crystal	symmetry	case	theory	remark	result	experiment
WMoGeSi3	Amm2	(010) surface, 9.2 Å film	PBE	-	surface energy 2.05 J/m2	-
NbW2S6	Cm	sheet, 2 layers	r2SCAN+rVV10	-	density of states within about 0.2 eV of the Fermi level 0.346 states/eV per atom	-
ordered Sb2Se1.5Te1.5	#6	-	r2SCAN+D4	doubtful: it includes the strain energy of another functional's geometry	formation energy -0.19 eV/atom	-
zinc-blende ZnTe	-	(110) surface plane, d_slab = 17.3 Å	PBE	doubtful: it includes the strain energy of another functional's geometry	surface energy 0.31 J/m2	surface energy 0.56 J/m² ((110) face, fracture energy, fracture experiments)
As2 O6 Sr1	#162	Si dopant on an As site, 1 in every 6 substituted	AM05	-	computed widest gap near the Fermi level 3.475 eV; computed gap between filled and empty levels 0.000 eV	-
Ir1 Ru1	#187	neutral Ir vacancy, ruthenium-rich, 36 atoms/cell	LDA	-	formation energy 2.37 eV	-
ordered Mg0.6Zn0.4O	#139	-	PBE	doubtful: it includes the strain energy of another functional's geometry	formation energy -2.15 eV/atom	-
In2AlAs3	P3m1	-	PBE0	-	computed widest gap near the Fermi level 1.477 eV; computed gap between filled and empty levels 1.477 eV	-
Ge4 Si1 Sn1	#156	-	PBE	-	lattice constant a 4.159 Å; lattice constant c 10.12 Å	-
rock-salt manganese sulfide	-	(001) surface plane, d_slab = 15.3 Å	PBE	not the ground state	surface energy 0.34 J/m2	-
ordered AlP0.5As0.5	#160	-	PBEsol	-	electron effective mass 0.31 m_e	-
Ge2Si3C3Sn2	P3m1	-	PBE	-	density of states within about 0.4 eV of the Fermi level 0.112 states/eV per atom	-